Calculations on Ir(cyclo[CH2CHCHCHCHCH])(MeCp)* ⟶ Ir(MeCp)* + cyclo[CH2CHCHCHCHCH]* over iridium(111) with harmonic transition-state theory on RPBE//rev-vdW-DF2 (remark: an adsorbate's ring lies on the surface, and has nearly left its metal; the barrier may be far too high, as the path may not begin at the reactant's lowest pose) yield a log10 of the forward rate constant in s⁻¹ at 200 °C of 10.9, a log10 of the forward rate constant in s⁻¹ at 300 °C of 11.5 and a log10 of the forward rate constant in s⁻¹ at 400 °C of 11.9.
Calculations on the reaction Ru(chd)(CO)3* → Ru(CO)3* + chd* on Ru(0001) precovered with 3.8 CO per nm² (1.59 nm² cell, chd: 1,3-cyclohexadiene) with harmonic transition-state theory on rev-vdW-DF2 (remark: this method missed its lab check on clean surfaces' barriers; only an estimate, as no saddle converged; may be too fast, as any rise to the separated fragments isn't counted) yield a log10 of the forward rate constant in s⁻¹ at 200 °C of -3.3, a log10 of the forward rate constant in s⁻¹ at 300 °C of -0.4, a log10 of the forward rate constant in s⁻¹ at 400 °C of 1.7 and a log10 of the unblocked reaction probability per gas-surface encounter at 300 °C (no blocking by the layer) of 0.0.
With harmonic transition-state theory on RPBE//rev-vdW-DF2, we obtain for decomposition of adsorbed HCOOH to adsorbed HCO and adsorbed OH on the Rh(100) surface a log10 of the forward rate constant in s⁻¹ at 200 °C of 4.6, a log10 of the forward rate constant in s⁻¹ at 300 °C of 5.8, a log10 of the forward rate constant in s⁻¹ at 400 °C of 6.6, a log₁₀(k_−1/s⁻¹), reverse step, per site with θ = 1 for each reacting adsorbate, T = 300 °C of 4.2 and a log10 γ at 300 °C, γ = reaction probability per gas-surface collision of -9.2.
With harmonic transition-state theory on optB88-vdW//rev-vdW-DF2, we obtain for the elementary step AlH3(N(CH3)3)(ads) → AlH3(ads) + N(CH3)3(ads) on Mo(110) bearing an I precoverage of 5.3 nm⁻² (lateral cell area: 1.12 nm²) (remark: the same calculation in rev-vdW-DF2 missed its lab check on clean surfaces' barriers; it may split as it lands; the layer rearranges into a higher form than its reference, and a lower one may exist; no saddle, and the path may rise further; may be too fast, as any rise to the separated fragments isn't counted) a log10 of the forward rate constant in s⁻¹ at 200 °C of -2.5, a log10 of the forward rate constant in s⁻¹ at 300 °C of 0.5 and a log10 of the forward rate constant in s⁻¹ at 400 °C of 2.6.
With harmonic transition-state theory on rev-vdW-DF2, we obtain for the reaction Co(acac)3* → Co(CH3C(O)CHC(CH2)O)(acac)2* + H* on Co/Si-terminated CoSi(100) precovered with 5.1 Cl per nm² (1.56 nm² cell, acac: acetylacetonate) (remark: this method missed its lab check on clean surfaces' barriers; may be too fast, as any rise to the separated fragments isn't counted) a log10 of the forward rate constant in s⁻¹ at 200 °C of -8.5, a log10 of the forward rate constant in s⁻¹ at 300 °C of -5.6, a log10 of the forward rate constant in s⁻¹ at 400 °C of -3.6 and a log10 of the unblocked reaction probability per gas-surface encounter at 300 °C (no blocking by the layer) of -19.0.
With harmonic transition-state theory on r2SCAN+rVV10//rev-vdW-DF2, we obtain for the reaction Cu(acac)* + H* → Cu* + Hacac* on Al/Cu-terminated θ-CuAl2(101) (Hacac: acetylacetone (enol), acac: acetylacetonate) (remark: the same calculation in rev-vdW-DF2 missed its lab check on barriers; the surface itself rearranges; a lower path, on which other bonds change too, may exist; an earlier saddle may be higher) a log10 of the forward rate coefficient in s⁻¹ per surface site at 200 °C, for unit coverages of the reactants of -8.2, a log10 of the forward rate coefficient in s⁻¹ per surface site at 300 °C, for unit coverages of the reactants of -4.5, a log10 of the forward rate coefficient in s⁻¹ per surface site at 400 °C, for unit coverages of the reactants of -1.9 and a log₁₀(k_−1/s⁻¹), reverse step, per site with θ = 1 for each reacting adsorbate, T = 300 °C of 5.2.
Calculations on the reaction Ni(PF3)4* → Ni(PF3)3* + PF3* on Al/Ni-terminated NiAl(110) precovered with 1.8 PF3 per nm² (lateral cell area: 1.64 nm²) with harmonic transition-state theory on optB88-vdW//rev-vdW-DF2 (remark: the same calculation in rev-vdW-DF2 missed its lab check on clean surfaces' barriers; may be too fast, as any rise to the separated fragments isn't counted) yield a log10 of the forward rate constant in s⁻¹ at 200 °C of 2.0, a log10 of the forward rate constant in s⁻¹ at 300 °C of 4.2, a log10 of the forward rate constant in s⁻¹ at 400 °C of 5.7 and a log10 of the unblocked reaction probability per gas-surface encounter at 300 °C (no blocking by the layer) of -6.1.